formula	space group	theory	result
intermetallic ScPd15Zn4	P4/mmm	r2SCAN	mean Sc Bader volume 9.7 Å3; mean Pd Bader volume 16.0 Å3; mean Zn Bader volume 11.2 Å3
intermetallic In3Ga12Sn	P4/mmm	r2SCAN	mean In Bader volume 22.6 Å3; mean Ga Bader volume 19.7 Å3; mean Sn Bader volume 23.3 Å3